Computed values

At the r2SCAN+rVV10 level, the reaction MgCl2* + NMe3(g) → MgCl2(NMe3)* at a top Mg atom (originally bonded to 5 O) on bare MgO(100) (1.41 nm² cell) (remark: not checked against measurements; a state may be metastable) shows a ΔE of ligand uptake of -0.80 eV.

At the HSE06-D3(BJ)//r2SCAN+rVV10 level, the ligand transfer O* + SOCl2 → O-SOCl* + Cl*, which hands Cl to a top La atom (originally bonded to 6 O) on bare h-La2O3(0001) slab (lateral cell area of 1.20 nm²) (remark: not checked against measurements; a lower path may exist) shows an E_a from the adsorbed state of 0.03 eV, an E_TS − E_separated reactants of -1.15 eV, a reverse activation energy of 1.67 eV and an overall energy barrier (largest energy rise from any state to any later state) of 0.03 eV.

According to LDA on r2SCAN+rVV10 geometries, a zero-bias junction of w-Zn0.67Mg0.33O(0001) with Ni-terminated NiAl(001) on both sides (NiAl of CsCl structure type constrained to the film's in-plane cell, ordered alloy 8 cationic layers thick with minority cations along zigzag chains, one domain, sharp interfaces) (remark: the same calculation in HSE06 missed its lab check; a band edge is near the Fermi level in r2SCAN+rVV10, so carriers may spill into the film) has an electron SBH at the interface on the tail side of the polarization vector of -0.20 eV, an electron barrier height for polarization directed toward the interface of 0.19 eV, a hole barrier height for polarization directed away from the interface of 1.86 eV and a Φ_p (P pointing toward the interface) of 1.47 eV.

At the r2SCAN on HSE06 geometries level, Ga on Si's site next to interstitial Cr in diamond cubic Si in Fd-3m (charge 0, spin 5/2, about C3v symmetry, nucleus: Si with 4 Si at 2.32 to 2.35 Å, 4.82 Å from the atom with the most spin, mean of 3 alike) shows a spin density integrated over the atom's Voronoi cell of 0.017 electrons.

According to HISS, a N vacancy defect complexed with O incorporated on the N sublattice in wurtzite GaN (net spin moment: 0 μB for charge +2, 1 μB for charge +1, metastable defect configuration for charge +2) (remark: the pair isn't bound at some charges; such values missed their lab check) has a spectral width of the emission at T = 0 K (h⁺ capture, initial q = +1) of 0.43 eV.

At the HSE06 (partly with r2SCAN force constants) + T-matrix level, As incorporated on the Al sublattice in w-AlN (charge state q = 0) (remark: not checked against measurements) shows a lowest phonon scattering resonance frequency (sharp or broad) from phase-shift analysis of 3.5 THz.

At the DFT (r2SCAN) level, an O atom (bonded to 3 Zn; to 4 Zn without the defect; 3.97 Å from the defect) at interstitial H (charge +1; as a hydroxyl; nearest metals Zn at 2.4 Å, Zn at 2.4 Å, Zn at 2.5 Å, Ga at 2.6 Å and Zn at 2.6 Å) in amorphous indium gallium zinc oxide with an atomic ratio of In:Ga:Zn = 1:3:6 (remark: not checked against measurements; a learned potential made the glass; without the cell's charged background, about 0.2 eV higher per unit of positive charge; with the core hole its sign may differ) shows an O 1s binding energy shift in the initial-state approximation, relative to the O mean in the pristine film of -0.54 eV and a ΔE_B(O 1s, initial state) with respect to the same site in the defect-free cell of -0.66 eV.

According to hybrid DFT (HSE06), a zirconium–oxygen divacancy in HfZrO4 in #7 (1Hf+2Zr-coordinated O site (mean 2.11 Å), net spin polarization 0 μB in the 0 charge state and 1 μB in the -1 charge state) (remark: one charge is never the lowest (negative U)) has a (0/−) thermodynamic transition level above the valence band edge of 1.68 eV and a (0/−) thermodynamic transition level below the conduction band edge of 3.94 eV.